MoCl5 on amorphous SiO2 bearing 2.1 nm⁻² –OSi(CH3)3 and 2.1 nm⁻² OH, molecularly adsorbed at 0.69 per nm² by rev-vdW-DF2//r²SCAN+rVV10 (remark: not checked against measurements; distant slab atoms move, so it may depend on the cell's size; one small patch, and a learned potential made the glass; the surface is metastable, as it has a lower form) -> Ead (negative values indicate attraction to the surface) -0.63 eV
gas-phase ion-pair formation e⁻ + HfEt(NMe2)2 → HfEt(NMe2)⁺ (rearranged) + NMe2⁻ + e⁻ by PBE0-D3(BJ)//ωB97X-D3(BJ) (remark: not checked against measurements) -> thermochemical onset at 0 K 9.15 eV
adsorbate-free TiN(100) versus a-Si3N4 with coverages of 4.3 NH2 nm⁻² and 4.3 NH nm⁻², initial uptake of tricarbonyl(trimethylenemethane)ruthenium after the inhibitor N,N-dimethylaniline (100 Pa; a full layer wherever it stays), under 10 Pa of precursor by transition-state theory on optB88-vdW//r²SCAN+rVV10 (no better than guessing on published processes) (remark: r2SCAN+rVV10 missed its lab check on sticking probabilities; first steps on ideal surfaces, not a film's selectivity; one patch of a glass that a learned potential made; the limits are for a further step that takes 1 s or no time; the slab has a lower form; this approach missed its lab check on selectivity) -> lower limit of the base-10 logarithm of the rate of uptake on TiN(100) relative to that on Si3N4 at 150 °C 5.0, lower limit of the base-10 logarithm of the rate of uptake on TiN(100) relative to that on Si3N4 at 250 °C 1.6, lower limit of the base-10 logarithm of the rate of uptake on TiN(100) relative to that on Si3N4 at 350 °C -0.8, upper bound on log10(r_TiN(100)/r_Si3N4) at 150 °C 11.7, upper bound on log10(r_TiN(100)/r_Si3N4) at 250 °C 11.2, upper bound on log10(r_TiN(100)/r_Si3N4) at 350 °C 9.0
pristine ruthenium (0001) substrate, C atom (in C10H10ClHf; bonded to H, 2 C and Hf; one of 8 alike) of reacted HfCp2Cl2 (split into C10H10ClHf (on Ru) and Cl (on Ru)), at a coverage of 0.99/nm² by PBEsol ΔSCF on r²SCAN+rVV10 geometries (remark: not checked against measurements; other products may be lower; a charge-transfer final state, so the main line may lie higher) -> core-level C 1s binding-energy shift (relative to C bonded to H, 2 C and Hf in gaseous HfCp2Cl2, after adding the adsorbate-free surface's work function) -0.75 eV
single titanium adatom supported on monolayer HfS2 in the 1T phase by transition-state theory on r²SCAN+rVV10 (remark: this method missed its lab check on barriers; may depend on the cell and k-mesh) -> site-to-site jump frequency per path along the easiest direction at 25 °C 1.6e-05 s⁻¹, site-to-site jump frequency per path along the easiest direction at 100 °C 0.055 s⁻¹, site-to-site jump frequency per path along the easiest direction at 250 °C 610 s⁻¹, site-to-site jump frequency per path along the easiest direction at 400 °C 110000 s⁻¹
HfO2 in the tetragonal P42/nmc structure with Y replacing 6.25% of the cations, charge-balanced by vacancies on 1.56% of the O sites, unstressed, disorder represented by a single Hf30Y2O63 quasirandom cell by r²SCAN+rVV10 -> cell volume per cation 33.10 Å3
4H-SiC, N-O pair (N_C–O_C), 4H polytype, charge 0, spin 1/2, on the hexagonal site of C and the quasi-cubic site of C, about Cs symmetry, nucleus: Si with 2 C at 1.87 Å and 1 Si at 2.47 Å, with the most spin by hybrid DFT (HSE06) (remark: this charge is never the stable one; the isotropic part lacks core polarization) -> weakest principal silicon-29 hyperfine coupling -620 MHz, ²⁹Si principal hyperfine coupling constant (intermediate in magnitude) -621 MHz, largest-magnitude principal component of A(²⁹Si) -798 MHz
gas-phase dissociation Al(MeCp)Me2⁻ (rearranged) → Al(MeCp)Me⁻ (rearranged) + CH3 by ωB97M-V//ωB97X-D3(BJ) (remark: not checked against measurements; the ion is at best metastable) -> ΔE_diss(0 K) 2.12 eV
Ti2N (P42/mnm), vacancy-assisted Sn migration, substitutional on the Ti site, paired with V_Ti by RPBE on r²SCAN geometries (remark: not checked against measurements; the host rearranges differently round the pair and the lone vacancy) -> solute–vacancy binding energy (positive = attractive) 1.53 eV
clean Si(001)-2×1, reaction AsH2C(CH3)3(g) → AsHC(CH3)3* + H* (dissociative adsorption; AsHC(CH3)3 goes to the Si atom and H to the Ge atom) at the two atoms of one dimer (bare Si and bare Ge), 2.36 nm² cell by r²SCAN+rVV10 -> d(As–Si) at the TS (bond formed) 2.38 angstrom, d(H–Ge) at the TS (bond formed) 2.04 angstrom, transition-state interatomic distance of the As–H bond broken in the reaction 1.68 angstrom, lower bound on the imaginary mode frequency at the first-order saddle point 724 1/cm
clean Si(001)-2×1 with rebonded SB steps, reaction Si3H8(g) → SiH(SiH3)2* + H* (dissociative adsorption) at two neighbouring rebonded atoms at a step's foot (bare Si and bare Si), 4.73 nm² cell by HSE06-D3(BJ)//r²SCAN+rVV10 (remark: not checked against measurements; a structure isn't fully relaxed; other bonds change too; the steps were kept buckled, though a level form with spins is lower in some methods) -> reaction energy relative to the separated reactants -3.09 eV
HfO2 in the polar orthorhombic Pca2_1 structure with Gd replacing 3.12% and Sc replacing 3.12% of the cations, charge-balanced by vacancies on 1.56% of the O sites, unstressed, disorder represented by a single Hf30GdScO63 quasirandom cell by HSE06 on r²SCAN+rVV10 geometries (remark: not checked against measurements; 4f levels left out) -> calculated energy band gap (counting any defect levels) 5.07 eV